Computed values

At the PBEsol (partly with r2SCAN force constants) + T-matrix and Boltzmann transport level, a potassium dopant on an aluminum site in alpha-Al2O3 (charge -2, K relaxed off the site, no free-carrier scattering, averaged over directions) (remark: the same calculation in r2SCAN missed its lab check on dopants that give free carriers; the defect's scattering is probably a little low) shows a kL (300 K, defect conc. 1e17 cm⁻³) of 36.4 W/(m K), a lattice thermal conductivity κL (300 K, 1e18 defects/cm³) of 36.3 W/(m K), a κ_lat(300 K) at a defect concentration of 1×10¹⁹ cm⁻³ of 34.9 W/(m K), a lattice thermal conductivity at 300 K for a defect concentration of 1 × 10²⁰ cm⁻³ of 27.5 W/(m K) and a lattice thermal conductivity (LTC) with 1 × 10^21 defects/cm^3 at T = 300 K of 14.4 W/(m K).

At the PBEsol (partly with r2SCAN force constants) + T-matrix and Boltzmann transport level, an yttrium dopant on an indium site in ZnInGaO4 [No. 160] (ordered model, neutral, 1e20 defects/cm³, averaged over directions) (remark: the same calculation in r2SCAN missed its lab check; the real, disordered material conducts heat much less well) shows a lattice thermal conductivity at 300 K with defect scattering from the mass difference only of 23.0 W/(m K) and a phonon thermal conductivity at 300 K with defect-induced force-constant changes but no mass difference of 22.6 W/(m K).

According to r2SCAN + T-matrix and Boltzmann transport, a manganese dopant on a magnesium site in MgO (neutral, 5 unpaired electrons, 1e20 defects/cm³) (remark: this method missed its lab check; leaves out scattering by the defect's spin or reorientation) has a lattice thermal conductivity at 300 K with a boundary scattering length of 20 nm of 17.9 W/(m K), a lattice thermal conductivity at 300 K with a boundary scattering length of 100 nm of 28.2 W/(m K) and a lattice thermal conductivity at 300 K with a boundary scattering length of 1000 nm of 37.5 W/(m K).

At the r2SCAN + T-matrix and Boltzmann transport level, the chromium interstitial in cubic BAs (neutral) (remark: this method missed its lab check) shows a kL (300 K, defect conc. 1e17 cm⁻³) of 1390 W/(m K), a lattice thermal conductivity κL (300 K, 1e18 defects/cm³) of 1040 W/(m K), a κ_lat(300 K) at a defect concentration of 1×10¹⁹ cm⁻³ of 378 W/(m K), a lattice thermal conductivity at 300 K for a defect concentration of 1 × 10²⁰ cm⁻³ of 117 W/(m K) and a lattice thermal conductivity (LTC) with 1 × 10^21 defects/cm^3 at T = 300 K of 48.7 W/(m K).

At the HSE06 (partly with r2SCAN force constants) + T-matrix and Boltzmann transport level, a zirconium dopant on a silicon site in beta-Si3N4 (neutral, averaged over directions) (remark: the same calculation in r2SCAN missed its lab check; may not be converged in the phonon mesh; rough, as it's largely extrapolated to long waves; this method makes the pure crystal's conductivity far too high) shows a lattice thermal conductivity (LTC) with 1 × 10^21 defects/cm^3 at T = 300 K of 23.6 W/(m K).

According to r2SCAN + T-matrix and Boltzmann transport, a sulfur dopant on a phosphorus site in InP (charge +1, no free-carrier scattering) (remark: this method missed its lab check on dopants that give free carriers; the defect's scattering is probably a little low) has a kL (300 K, defect conc. 1e17 cm⁻³) of 64.2 W/(m K), a lattice thermal conductivity κL (300 K, 1e18 defects/cm³) of 63.9 W/(m K), a κ_lat(300 K) at a defect concentration of 1×10¹⁹ cm⁻³ of 61.0 W/(m K), a lattice thermal conductivity at 300 K for a defect concentration of 1 × 10²⁰ cm⁻³ of 45.7 W/(m K) and a lattice thermal conductivity (LTC) with 1 × 10^21 defects/cm^3 at T = 300 K of 22.5 W/(m K).

According to HSE06 (partly with r2SCAN force constants) + T-matrix and Boltzmann transport, a lead dopant on a carbon site in 4H-SiC [No. 186] (4H polytype, hexagonal (h) C site, neutral, 1e20 defects/cm³) (remark: the same calculation in r2SCAN missed its lab check; from a small supercell, whose images affect the defect strongly) has an in-plane (⊥ c) lattice thermal conductivity at 300 K of 130 W/(m K) and a κph(300 K) along c of 118 W/(m K).

According to HSE06 (partly with r2SCAN force constants) + T-matrix and Boltzmann transport, a germanium dopant on a zinc site in ZnO (charge +2, no free-carrier scattering, 1e20 defects/cm³, averaged over directions) (remark: the same calculation in r2SCAN missed its lab check on dopants that give free carriers; the defect's scattering is probably a little low) has a lattice thermal conductivity at 300 K with a boundary scattering length of 20 nm of 9.22 W/(m K), a lattice thermal conductivity at 300 K with a boundary scattering length of 100 nm of 17.5 W/(m K) and a lattice thermal conductivity at 300 K with a boundary scattering length of 1000 nm of 29.6 W/(m K).

According to PBEsol (partly with r2SCAN force constants) + T-matrix and Boltzmann transport, substitutional niobium in Si (charge -1, 2 unpaired electrons, no free-carrier scattering, 1e20 defects/cm³) (remark: the same calculation in r2SCAN missed its lab check on dopants that give free carriers; leaves out scattering by the defect's spin or reorientation; from a small supercell, whose images affect the defect strongly) has a lattice thermal conductivity at 300 K with defect scattering from the mass difference only of 75.1 W/(m K) and a phonon thermal conductivity at 300 K with defect-induced force-constant changes but no mass difference of 70.6 W/(m K).

At the HSE06 (partly with r2SCAN force constants) + T-matrix and Boltzmann transport level, interstitial B in C [Fd-3m] (charge +1, no free-carrier scattering) (remark: the same calculation in r2SCAN missed its lab check on dopants that give free carriers; from a small supercell, whose images affect the defect strongly) shows a kL (300 K, defect conc. 1e17 cm⁻³) of 2590 W/(m K), a lattice thermal conductivity κL (300 K, 1e18 defects/cm³) of 2390 W/(m K), a κ_lat(300 K) at a defect concentration of 1×10¹⁹ cm⁻³ of 1530 W/(m K) and a lattice thermal conductivity at 300 K for a defect concentration of 1 × 10²⁰ cm⁻³ of 594 W/(m K).

According to PBEsol (partly with r2SCAN force constants) + T-matrix and Boltzmann transport, Y on In's site in zinc-blende InAs [F-43m] (neutral) (remark: the same calculation in r2SCAN missed its lab check; the host's gap nearly or wholly closes in this functional) has a kL (300 K, defect conc. 1e17 cm⁻³) of 20.8 W/(m K), a lattice thermal conductivity κL (300 K, 1e18 defects/cm³) of 20.4 W/(m K), a κ_lat(300 K) at a defect concentration of 1×10¹⁹ cm⁻³ of 17.9 W/(m K), a lattice thermal conductivity at 300 K for a defect concentration of 1 × 10²⁰ cm⁻³ of 11.3 W/(m K) and a lattice thermal conductivity (LTC) with 1 × 10^21 defects/cm^3 at T = 300 K of 5.56 W/(m K).

According to r2SCAN + T-matrix and Boltzmann transport, a rhenium dopant on an aluminum site in AlN (charge +2, 2 unpaired electrons, no free-carrier scattering, 1e20 defects/cm³, averaged over directions) (remark: this method missed its lab check on dopants that give free carriers; the defect's scattering is probably a little low; leaves out scattering by the defect's spin or reorientation) has a phonon thermal conductivity at 300 K with defect-induced force-constant changes but no mass difference of 208 W/(m K).

According to HSE06 (partly with r2SCAN force constants) + T-matrix and Boltzmann transport, the hydrogen interstitial in wurtzite BeO (charge -1, no free-carrier scattering, 1e20 defects/cm³, averaged over directions) (remark: the same calculation in r2SCAN missed its lab check on dopants that give free carriers; the defect's scattering is probably a little low) has a lattice thermal conductivity at 300 K with a boundary scattering length of 20 nm of 44.9 W/(m K), a lattice thermal conductivity at 300 K with a boundary scattering length of 100 nm of 97.8 W/(m K) and a lattice thermal conductivity at 300 K with a boundary scattering length of 1000 nm of 162 W/(m K).

According to HSE06 (partly with r2SCAN force constants) + T-matrix and Boltzmann transport, the oxygen interstitial in cubic BP (neutral, 1e20 defects/cm³) (remark: the same calculation in r2SCAN missed its lab check; from a small supercell, whose images affect the defect strongly) has a lattice thermal conductivity at 300 K with a boundary scattering length of 20 nm of 29.7 W/(m K), a lattice thermal conductivity at 300 K with a boundary scattering length of 100 nm of 73.0 W/(m K) and a lattice thermal conductivity at 300 K with a boundary scattering length of 1000 nm of 138 W/(m K).

At the r2SCAN + T-matrix and Boltzmann transport level, a hydrogen dopant on an oxygen site in rutile SnO2 [No. 136] (charge +1, no free-carrier scattering, 1e20 defects/cm³) (remark: this method missed its lab check on dopants that give free carriers; the defect's scattering is probably a little low; rough, as a distortion around the defect is nearly unstable) shows an in-plane (⊥ c) lattice thermal conductivity at 300 K of 26.8 W/(m K) and a κph(300 K) along c of 39.9 W/(m K).

According to PBEsol (partly with r2SCAN force constants) + T-matrix and Boltzmann transport, a gadolinium dopant on a gallium site in GaN (neutral, averaged over directions) (remark: the same calculation in r2SCAN missed its lab check; from a small supercell, whose images affect the defect strongly) has a kL (300 K, defect conc. 1e17 cm⁻³) of 223 W/(m K), a lattice thermal conductivity κL (300 K, 1e18 defects/cm³) of 215 W/(m K), a κ_lat(300 K) at a defect concentration of 1×10¹⁹ cm⁻³ of 176 W/(m K), a lattice thermal conductivity at 300 K for a defect concentration of 1 × 10²⁰ cm⁻³ of 92.9 W/(m K) and a lattice thermal conductivity (LTC) with 1 × 10^21 defects/cm^3 at T = 300 K of 29.7 W/(m K).